Ni2WNbB2 (space group Pmc21); DFT (PBE); theoretical density: 10.71 g cm⁻³; E_hull (compound itself excluded from the hull): 9 meV/atom; atomization energy per atom: 6.72 eV atom⁻¹; density of states at the Fermi level: 0.52 per eV per atom
Ag3Ba2LiS4 (space group Cm); r2SCAN+rVV10; theoretical density: 5.58 g cm⁻³; atomization energy per atom: 4.04 eV atom⁻¹
Mo7V3Al2O18 (space group P1); r2SCAN+U; theoretical density: 5.90 g cm⁻³; E_hull (compound itself excluded from the hull): 40 meV/atom
FeNiBi2O6 (space group P4mm); r2SCAN+U; theoretical density: 8.31 g cm⁻³; E_hull (compound itself excluded from the hull): 121 meV/atom; density of states at the Fermi level: 0.05 per eV per atom
Cu3O2(ClO4)2 (space group R-3m); r2SCAN+rVV10; theoretical density: 3.57 g cm⁻³; E_hull (compound itself excluded from the hull): 233 meV/atom; atomization energy per atom: 3.08 eV atom⁻¹
CoCsBr3 (space group P63/mmc); r2SCAN+U+rVV10; theoretical density: 4.70 g cm⁻³; E_hull (compound itself excluded from the hull): -13 meV/atom
VKCl2F2 (space group P4/mbm); r2SCAN+U; theoretical density: 2.71 g cm⁻³; E_hull (compound itself excluded from the hull): 4 meV/atom
K2MnPdF6 (space group P21/c); r2SCAN+U; theoretical density: 3.95 g cm⁻³; E_hull (compound itself excluded from the hull): 48 meV/atom
CrGaMgS4 (space group Imma); r2SCAN meta-GGA; theoretical density: 3.48 g cm⁻³; E_hull (compound itself excluded from the hull): 29 meV/atom; atomization energy per atom: 3.97 eV atom⁻¹
TaWB2 (space group P63/mmc); r2SCAN meta-GGA; theoretical density: 13.07 g cm⁻³; E_hull (compound itself excluded from the hull): 670 meV/atom; atomization energy per atom: 7.05 eV atom⁻¹; density of states at the Fermi level: 0.43 per eV per atom
TaLiF6 (space group R-3); r2SCAN meta-GGA; theoretical density: 4.70 g cm⁻³; E_hull (compound itself excluded from the hull): -75 meV/atom; atomization energy per atom: 5.34 eV atom⁻¹
AuTlO (space group I-4m2); r2SCAN+rVV10; theoretical density: 11.19 g cm⁻³; E_hull (compound itself excluded from the hull): 164 meV/atom; atomization energy per atom: 3.37 eV atom⁻¹
PbPd2Tm2 (space group P4/mbm); DFT (PBE); theoretical density: 11.40 g cm⁻³; E_hull (compound itself excluded from the hull): -44 meV/atom; density of states at the Fermi level: 0.53 per eV per atom
Sc3B5C (space group Cmcm); r2SCAN meta-GGA; theoretical density: 3.84 g cm⁻³; E_hull (compound itself excluded from the hull): -2 meV/atom; atomization energy per atom: 6.48 eV atom⁻¹; density of states at the Fermi level: 0.25 per eV per atom
AgHg4O4F (space group C2/c); r2SCAN+rVV10; theoretical density: 11.12 g cm⁻³; E_hull (compound itself excluded from the hull): 134 meV/atom; atomization energy per atom: 2.31 eV atom⁻¹; density of states at the Fermi level: 0.16 per eV per atom
Lu2Se3 (space group C2/m); r2SCAN+rVV10; theoretical density: 7.73 g cm⁻³; E_hull (compound itself excluded from the hull): 69 meV/atom; atomization energy per atom: 5.48 eV atom⁻¹